| crystal | symmetry | case | method | result |
|---|---|---|---|---|
| NbTaC2 | P4/mmm | - | DFT (PBE) | average DOS within approximately ±0.4 eV of the Fermi level 0.348 states/eV per atom |
| trigonal ordered Mg$_{0.5}$Zn$_{1.5}$SnS$_{1.5}$Se$_{1.5}$ | P31m, trigonal | - | PBE+D3(BJ) | V/N 25 Å^3/atom |
| rhombohedral ordered Cd$_{0.5}$Hg$_{0.5}$S(11$\bar{2}$0) surface | R3m, rhombohedral | 8.3 Å film | LAK | theoretical minimum direct band gap 1.645 eV |
| hexagonal ordered Ta$_{0.5}$Nb$_{0.5}$N(11$\bar{2}$0) surface | P$\bar{6}$m2, hexagonal | 7.3 Å film | DFT (PBEsol) | vacuum work function 4.3 eV |